formula  symmetry  system  theory  remark  result
Ga2O3 (bulk)  C2/m  etch reaction 1/2 Ga2O3(s) + 3 HCl(g) + PMe3(g) → GaCl3(PMe3)(g) + 1.5 H2O(g)  r²SCAN+rVV10  -  net reaction energy per atom removed -1.63 eV
amorphous HfO2 on an amorphous SiO2 substrate  -  Hf atom (bonded to 5 O at 1.93 to 2.13 Å; 2.0 Å from the defect's centre; 1.3 Å into the amorphous HfO2 from the interface) at an O vacancy (charge +2; 0.3 Å into the amorphous HfO2 from the interface) in a stack  PBEsol ΔSCF on HSE06 geometries  atoms' shifts narrowly missed their lab check; one small model of the interface; includes a wider rearrangement of the stack; atoms move off their sites; the frozen core made Hf's shifts 21% too large in test molecules  Hf 4f XPS peak shift toward higher binding energy from the average position inside the amorphous HfO2 before the defect is introduced 0.86 eV; initial-state Hf 4f CLS vs. the mean line of the defect-free a-HfO2 interior 0.73 eV; final-state relaxation component of the hafnium 4f photoemission shift from the average line inside the amorphous HfO2 before the defect is introduced 0.13 eV